First-principles data

[Boltzmann equation in r²SCAN, with O's mass set to 64] La3GdO [Pm-3m], temperature: 300, mass of: O, mass: 64.0: average frequency-normalised phonon broadening at 300 K from Boltzmann transport in r2SCAN with a modified mass for one element = 1.40 %, coherence fraction κC/(κP + κC) at 300 K from r2SCAN BTE calculations with one element's mass modified = 2.00 %, relative weight of four-phonon processes in the scattering of heat-conducting phonons at 300 K after changing the mass of one atomic species (r2SCAN Boltzmann transport) = 10.0 %, phonon mean free path at 50% cumulative lattice thermal conductivity at 300 K (BTE, r2SCAN, one element's mass changed) = 21.0 nm
[Boltzmann equation in r²SCAN, with Ag's mass set to 23] Ag2ZnSiO4 [Pc], temperature: 300, mass of: Ag, mass: 23.0: average frequency-normalised phonon broadening at 300 K from Boltzmann transport in r2SCAN with a modified mass for one element = 8.18 %
[Boltzmann equation in r²SCAN, with Ga's mass set to 27] Ca2Ga4Si5O18 [Cccm], temperature: 300, mass of: Ga, mass: 27.0: average frequency-normalised phonon broadening at 300 K from Boltzmann transport in r2SCAN with a modified mass for one element = 1.99 %, coherence fraction κC/(κP + κC) at 300 K from r2SCAN BTE calculations with one element's mass modified = 19.99 %, relative weight of four-phonon processes in the scattering of heat-conducting phonons at 300 K after changing the mass of one atomic species (r2SCAN Boltzmann transport) = 20.1 %, phonon mean free path at 50% cumulative lattice thermal conductivity at 300 K (BTE, r2SCAN, one element's mass changed) = 44.6 nm
[Boltzmann equation in r²SCAN, with Li's mass set to 28] LiY2AlO [P4/mmm], temperature: 300, mass of: Li, mass: 28.0: average frequency-normalised phonon broadening at 300 K from Boltzmann transport in r2SCAN with a modified mass for one element = 1.60 %, coherence fraction κC/(κP + κC) at 300 K from r2SCAN BTE calculations with one element's mass modified = 1.66 %, relative weight of four-phonon processes in the scattering of heat-conducting phonons at 300 K after changing the mass of one atomic species (r2SCAN Boltzmann transport) = 7.7 %, phonon mean free path at 50% cumulative lattice thermal conductivity at 300 K (BTE, r2SCAN, one element's mass changed) = 31.4 nm
[Boltzmann equation in r²SCAN, with Ir's mass set to 45] Sc6IrO12 [R-3], temperature: 300, mass of: Ir, mass: 45.0: average frequency-normalised phonon broadening at 300 K from Boltzmann transport in r2SCAN with a modified mass for one element = 2.13 %, coherence fraction κC/(κP + κC) at 300 K from r2SCAN BTE calculations with one element's mass modified = 12.43 %, relative weight of four-phonon processes in the scattering of heat-conducting phonons at 300 K after changing the mass of one atomic species (r2SCAN Boltzmann transport) = 15.9 %, phonon mean free path at 50% cumulative lattice thermal conductivity at 300 K (BTE, r2SCAN, one element's mass changed) = 39.6 nm
[Boltzmann equation in r²SCAN, with Tm's mass set to 45] garnet-type Ca3Tm2Ge3O12, temperature: 300, grain: 20, mass of: Tm, mass: 45.0: average frequency-normalised phonon broadening at 300 K from Boltzmann transport in r2SCAN with a modified mass for one element = 1.80 %, relative weight of four-phonon processes in the scattering of heat-conducting phonons at 300 K after changing the mass of one atomic species (r2SCAN Boltzmann transport) = 6.7 %
[Boltzmann equation in r²SCAN, with Hf's mass set to 91.2] HfTiInN [P-3m1], temperature: 300, mass of: Hf, mass: 91.2: average frequency-normalised phonon broadening at 300 K from Boltzmann transport in r2SCAN with a modified mass for one element = 0.61 %, coherence fraction κC/(κP + κC) at 300 K from r2SCAN BTE calculations with one element's mass modified = 0.42 %, relative weight of four-phonon processes in the scattering of heat-conducting phonons at 300 K after changing the mass of one atomic species (r2SCAN Boltzmann transport) = 7.2 %, phonon mean free path at 50% cumulative lattice thermal conductivity at 300 K (BTE, r2SCAN, one element's mass changed) = 33.7 nm
[Boltzmann equation in r²SCAN, with Au's mass set to 107.9] AuInTe2 [I-42d], temperature: 300, grain: 20, mass of: Au, mass: 107.9: average frequency-normalised phonon broadening at 300 K from Boltzmann transport in r2SCAN with a modified mass for one element = 12.43 %
[Boltzmann equation in r²SCAN+rVV10, with P's mass set to 119] BaSn2P2 [R-3m], temperature: 300, mass of: P, mass: 119.0: average frequency-normalised phonon broadening at 300 K from Boltzmann transport in r2SCAN with a modified mass for one element = 1.13 %, coherence fraction κC/(κP + κC) at 300 K from r2SCAN BTE calculations with one element's mass modified = 3.13 %, relative weight of four-phonon processes in the scattering of heat-conducting phonons at 300 K after changing the mass of one atomic species (r2SCAN Boltzmann transport) = 7.5 %, phonon mean free path at 50% cumulative lattice thermal conductivity at 300 K (BTE, r2SCAN, one element's mass changed) = 14.8 nm
[Boltzmann equation in r²SCAN, with Gd's mass set to 32.1] GdS2 (gadolinium disulfide) [P21/c], temperature: 300, mass of: Gd, mass: 32.1: average frequency-normalised phonon broadening at 300 K from Boltzmann transport in r2SCAN with a modified mass for one element = 1.30 %, coherence fraction κC/(κP + κC) at 300 K from r2SCAN BTE calculations with one element's mass modified = 7.00 %, relative weight of four-phonon processes in the scattering of heat-conducting phonons at 300 K after changing the mass of one atomic species (r2SCAN Boltzmann transport) = 8.0 %, phonon mean free path at 50% cumulative lattice thermal conductivity at 300 K (BTE, r2SCAN, one element's mass changed) = 11.8 nm
[Boltzmann equation in r²SCAN, with Hg's mass set to 112.4] Cu2HgIn2S5 [Cm], temperature: 300, mass of: Hg, mass: 112.4: average frequency-normalised phonon broadening at 300 K from Boltzmann transport in r2SCAN with a modified mass for one element = 3.35 %, coherence fraction κC/(κP + κC) at 300 K from r2SCAN BTE calculations with one element's mass modified = 6.38 %, relative weight of four-phonon processes in the scattering of heat-conducting phonons at 300 K after changing the mass of one atomic species (r2SCAN Boltzmann transport) = 33.1 %, phonon mean free path at 50% cumulative lattice thermal conductivity at 300 K (BTE, r2SCAN, one element's mass changed) = 28.4 nm
[Boltzmann equation in r²SCAN, with Y's mass set to 18] Y3GaTe2 [C2/m], temperature: 300, grain: 20, mass of: Y, mass: 18.0: average frequency-normalised phonon broadening at 300 K from Boltzmann transport in r2SCAN with a modified mass for one element = 0.61 %, coherence fraction κC/(κP + κC) at 300 K from r2SCAN BTE calculations with one element's mass modified = 1.37 %, relative weight of four-phonon processes in the scattering of heat-conducting phonons at 300 K after changing the mass of one atomic species (r2SCAN Boltzmann transport) = 11.8 %, phonon mean free path at 50% cumulative lattice thermal conductivity at 300 K (BTE, r2SCAN, one element's mass changed) = 68.9 nm